Calculated properties

At the DFT (r2SCAN) level, RhNiLaSi₂ in I4̄m2, no. 119 shows an imaginary part of the interband dielectric function at 0.5 eV of 54, an imaginary part of the interband dielectric function at 0.75 eV of 41, an imaginary part of the interband dielectric function at 1 eV of 24, an imaginary part of the interband dielectric function at 1.25 eV of 17, an imaginary part of the interband dielectric function at 1.5 eV of 14 and an imaginary part of the interband dielectric function at 2 eV of 12. At the r2SCAN+U level, Al₉Mn₂PbSrBaO₂₀ in P1, no. 1 shows an electron occupation of the 5p subshell per barium atom of 5.9, a DOS-weighted average of E − E_VBM over occupied Ba 5p states of -11.27 eV, an electron occupation of the 6s subshell per lead atom of 1.8, a DOS-weighted average of E − E_VBM over occupied Pb 6s states of -5.72 eV, an electron occupation of the 6p subshell per lead atom of 0.9 and a DOS-weighted average of E − E_VBM over occupied Pb 6p states of -3.43 eV.